| Formula | Space group | System | Theory | Remark | Result |
|---|---|---|---|---|---|
| TiSe2 | R-3m | sheet, 3 layers | LDA | - | density of states within about 0.2 eV of the Fermi level 0.304 states/eV per atom |
| La2ZnSi | P21/m | - | PBEsol | - | bulk modulus 53 GPa |
| (110)-oriented LaYAgCu surface | F-43m | 5.1 Å thick | MS-PBEl | doubtful: it includes the strain energy of another functional's geometry | surface energy 0.85 J/m2 |
| Mg3ZnO4 | C2/m | point defect V_O (q = 0) (site 2 of 4), 32 atoms per supercell | HSE06 | - | calculated widest gap near the Fermi level 3.100 eV; calculated gap between filled and empty levels 3.100 eV |
| KClF2 | R-3m | - | HSE06 | - | calculated band gap 5.25 eV |
| Y2ZrAs3 | I4/mmm | - | PBEsol | - | formation energy -1.43 eV/atom |
| WRh3 | Pmmn | - | vdW-DF-cx | - | calculated band gap 0.00 eV |
| FeW3 | Fm-3m | - | r2SCAN+rVV10 | - | density of states within about 0.2 eV of the Fermi level 0.524 states/eV per atom; mean Fermi velocity 3.406 10⁵ m/s; spin polarisation near the Fermi level 18.97 %; largest spin moment on one atom 2.438 μB |